Simulation summary

1. Mg3CdZn2Te6 (space group #8), neutral Cd antisite on the Mg site (CdMg) (site 3 of 3), simulation box of 36 atoms: r2SCAN meta-GGA average outward relaxation of the first-neighbor shell around the defect 0.040 Å, maximum change in position of a host atom 0.041 Å
2. In4Al4As3Sb5 (space group #8), neutral Sb antisite on the As site (SbAs) (site 1 of 2), simulation box of 32 atoms: r2SCAN meta-GGA average outward relaxation of the first-neighbor shell around the defect 0.137 Å, maximum change in position of a host atom 0.164 Å
3. TaW3SSe7 (space group #156), neutral Se vacancy (VSe) (site 6 of 7), simulation box of 36 atoms: r²SCAN+rVV10 average outward relaxation of the first-neighbor shell around the defect -0.072 Å, maximum change in position of a host atom 0.079 Å
4. GaAl6BN8 (space group #216), neutral N vacancy (VN) (next to 3 Al and 1 Ga), simulation box of 32 atoms: r2SCAN meta-GGA average outward relaxation of the first-neighbor shell around the defect -0.067 Å, maximum change in position of a host atom 0.163 Å